First-principles data

formula	system	theory	remark	ionization energy [eV]
tin(II) sulfide	atomically thin sheet	LAK	doubtful	6.97
Hf2SnS6	atomically thin sheet	HSE06	-	7.14
ordered SnS0.5Se0.5	atomically thin sheet	PBE	doubtful: the k-points may have missed a band edge, or a crossing of bands	4.26
SnBiSbTe4	atomically thin sheet, +2% biaxial strain in its plane	PBE	-	5.06
ordered Sn0.5Si0.25Ge0.25Se2	atomically thin sheet	HSE06	-	6.28
GeBiSbTe4	atomically thin sheet	LDA	-	5.27
ordered MoSe0.5S1.5	atomically thin sheet, +2.4% uniaxial strain along a shortest lattice vector, other dimensions held	PBEsol	doubtful	5.58
GST124	atomically thin sheet, +2% uniaxial strain along a shortest lattice vector	PBE	doubtful	4.59
ordered GaSe0.5S0.5	atomically thin sheet, -1% biaxial strain in its plane	r2SCAN	doubtful	6.29
HfW2S3Se3	atomically thin sheet, +0.5% biaxial strain in its plane	HSE06@PBE	-	5.86
GeSe	sheet, -2% biaxial strain in its plane	HSE06@PBE	doubtful: the k-points may have missed a band edge, or a crossing of bands	4.05
MoSSe	atomically thin sheet	PBE	doubtful	5.28
Bi2Te2Se	atomically thin sheet, +2% biaxial strain in its plane	r²SCAN+D3(BJ)	-	5.78
Ge2SbAlS5	atomically thin sheet, -0.8% biaxial strain in its plane	PBEsol	doubtful	4.68
tin monoselenide	atomically thin sheet	WC	-	4.33
SnPtSe4	atomically thin sheet, +2% biaxial strain in its plane	LDA	-	5.77
GeSb2STe3	atomically thin sheet, -3% uniaxial strain in its plane, at right angles to a shortest lattice vector	PBE	doubtful	4.83
GaAsP2	atomically thin sheet	HSE06@PBE	doubtful	6.00
InSe	sheet	PBEsol	-	5.93
ordered Hf0.25Zr0.75S2	atomically thin sheet	AM05	-	6.29
SnSSe	sheet	HSE06	doubtful	6.94
TiSn2S6	atomically thin sheet	TPSS	-	6.53
ordered In0.5Ga0.5Se	atomically thin sheet	r2SCAN	doubtful	6.28
Sc2Se2Te	atomically thin sheet	PBE	doubtful	5.35
ZrS2	sheet, -2% biaxial strain in its plane	PBE	-	6.32
WSe2	sheet	PBEsol	-	5.16
CrMoO6	atomically thin sheet, -0.5% biaxial strain in its plane	r2SCAN	doubtful	9.06
ordered InTe0.25Se0.25S0.5	atomically thin sheet, +2% uniaxial strain in its plane, at right angles to a shortest lattice vector	r2SCAN	doubtful	6.11
ordered W0.5Mo0.5S2	atomically thin sheet, +0.5% biaxial strain in its plane	PBE	-	5.82
molybdenum trisulphide	atomically thin sheet, +0.5% biaxial strain in its plane	LDA	-	6.27
tungsten disulphide	atomically thin sheet	PBE	-	5.72
CdBi2Te4	atomically thin sheet	HSE06	-	5.61